First-principles data

tetragonal Pt$_2$Si (I4/mmm, no. 139), isolated 0.33 nm thick (101) slab, 3 atomic layers thick, terminated on each side by Pt 0.82 Å above the next Si plane before relaxation, current in the [010] direction at 300 K / PBEsol + non-self-consistent spin-orbit coupling on rescaled r²SCAN geometries (remark: not checked against measurements) / width-normalized ballistic conductance 3.56 G₀/nm / G$_{ballistic}$/A 0.842 ×10¹⁵ S/m² / ratio of ballistic conductance per cross-sectional area to that of the bulk 1.75 / conductivity ratio σ/σ$_{bulk}$ assuming equal, constant relaxation times 1.23
NbP (I41md), free-standing 1.09 nm thick (112) film, 10 atomic layers, unlike faces with the top one Nb-terminated, with 3.4 N atoms/nm² adsorbed in an ordered layer on the top face, 300 K, current along [1-10] / PBEsol + non-self-consistent spin-orbit coupling on rescaled r²SCAN geometries (remark: not checked against measurements; functionals differ widely on its moments) / ballistic conductance per width G/W at -0.2 eV relative to the Fermi level 1.61 G₀/nm / ballistic conductance per width G/W at -0.1 eV relative to the Fermi level 1.92 G₀/nm / ballistic conductance per width G/W at +0.1 eV relative to the Fermi level 3.07 G₀/nm / ballistic conductance per width G/W at +0.2 eV relative to the Fermi level 2.99 G₀/nm
trigonal Pd$_2$Al$_3$ (P-3m1, no. 164), isolated 0.8 nm thick (10-10) slab, 7 atomic planes, both outermost planes Al, [1-210] transport at 300 K / PBEsol + non-self-consistent spin-orbit coupling on rescaled r²SCAN geometries (remark: not checked against measurements) / ballistic conductance per width G/W at -0.2 eV relative to the Fermi level 4.16 G₀/nm / ballistic conductance per width G/W at -0.1 eV relative to the Fermi level 4.30 G₀/nm / ballistic conductance per width G/W at +0.1 eV relative to the Fermi level 4.90 G₀/nm / ballistic conductance per width G/W at +0.2 eV relative to the Fermi level 6.11 G₀/nm
Pt2Al3 (P-3m1), free-standing 2.99 nm thick (10-10) film, 25 atomic layers, both faces Al-terminated, 300 K, current along [1-210] / RPBE on rescaled r²SCAN geometries (remark: not checked against measurements) / width-normalized ballistic conductance 16.0 G₀/nm / G$_{ballistic}$/A 0.408 ×10¹⁵ S/m² / ratio of ballistic conductance per cross-sectional area to that of the bulk 0.862 / conductivity ratio σ/σ$_{bulk}$ assuming equal, constant relaxation times 0.781
orthorhombic TiSi (Pnma, no. 62), isolated 2.93 nm thick (100) slab, 36 atomic layers thick, terminated on each side by Ti 0.86 Å above the next Si plane before relaxation, current in the [010] direction at 300 K / RPBE on rescaled r²SCAN geometries (remark: not checked against measurements) / ballistic conductance per width G/W at -0.2 eV relative to the Fermi level 11.9 G₀/nm / ballistic conductance per width G/W at -0.1 eV relative to the Fermi level 9.69 G₀/nm / ballistic conductance per width G/W at +0.1 eV relative to the Fermi level 8.29 G₀/nm / ballistic conductance per width G/W at +0.2 eV relative to the Fermi level 10.0 G₀/nm
hexagonal MoP (P-6m2, no. 187), isolated 0.65 nm thick (11-20) slab, slab of 4 atomic layers, ordered F adlayer (5.6 atoms/nm²) on the top surface, 300 K, transport along [1-100] / PBEsol + non-self-consistent spin-orbit coupling on rescaled r²SCAN geometries (remark: not checked against measurements) / width-normalized ballistic conductance 1.42 G₀/nm / G$_{ballistic}$/A 0.171 ×10¹⁵ S/m² / ratio of ballistic conductance per cross-sectional area to that of the bulk 0.276 / conductivity ratio σ/σ$_{bulk}$ assuming equal, constant relaxation times 0.0642 / ballistic conductance normalized to the clean-film value in the same crystallographic direction 0.449
tetragonal MoSi$_2$ (I4/mmm, no. 139), isolated 2.94 nm thick (110) slab, slab of 13 atomic layers, ordered H adlayer (5.6 atoms/nm²) on the top surface, 300 K, transport along [1-10] / PBEsol on rescaled r²SCAN geometries (remark: not checked against measurements) / ballistic conductance per width G/W at -0.2 eV relative to the Fermi level 8.70 G₀/nm / ballistic conductance per width G/W at -0.1 eV relative to the Fermi level 7.92 G₀/nm / ballistic conductance per width G/W at +0.1 eV relative to the Fermi level 9.52 G₀/nm / ballistic conductance per width G/W at +0.2 eV relative to the Fermi level 8.91 G₀/nm
cubic RuSi (Pm-3m, no. 221), isolated 2.27 nm thick (110) slab, 11-layer slab at 300 K, current in the [001] direction / PBEsol + non-self-consistent spin-orbit coupling on rescaled r²SCAN geometries (remark: not checked against measurements) / width-normalized ballistic conductance 17.3 G₀/nm / G$_{ballistic}$/A 0.592 ×10¹⁵ S/m² / ratio of ballistic conductance per cross-sectional area to that of the bulk 1.35 / conductivity ratio σ/σ$_{bulk}$ assuming equal, constant relaxation times 1.02